DFT results

Crystal & Space group & System & Theory & Electron affinity [eV] \\
\hline
KNO$_{2}$ (potassium nitrite) & P2$_{1}$/c, no. 14 & (001) surface, 6.7 Å film & r2SCAN & 2.42 \\